At the TASK level, EuRu2SiP in I4mm shows a DOS within ~0.2 eV of E<sub>F</sub> of 0.760 states/eV per atom, a spin polarization P close to the Fermi level of 50.48 % and a maximum site-projected spin moment of 6.457 Bohr magnetons.
According to SG4, BiHfMg in P4/nmm has a DOS within ~0.2 eV of E<sub>F</sub> of 0.310 states/eV per atom, a VRH shear modulus G of 34.11 GPa, a polycrystalline Young's modulus (Hill) of 88.14 GPa, a second-order elastic constant C<sub>11</sub> of 113.8 GPa, a second-order elastic constant C<sub>12</sub> of 59.43 GPa and a second-order elastic constant C<sub>13</sub> of 37.05 GPa.
According to PET-OMat-S (machine-learned potential), VNi5 in Cmmm has a V/N of 11 Å^3/atom.
According to revTPSS, ordered NiSi<sub>0.25</sub>Ge<sub>0.75</sub> in Pm has a DOS within ~0.2 eV of E<sub>F</sub> of 0.279 states/eV per atom.